First-principles data

According to GGA-PBEsol, LuGaAl2O6 in #12 (remark: doubtful) has a hole effective mass (harmonic mean over directions) of 1.785 m_0. At the PBE+D3(BJ) level, CuSO3 in #11 (remark: doubtful) shows a hole effective mass (harmonic mean over directions) of 0.748 m_0.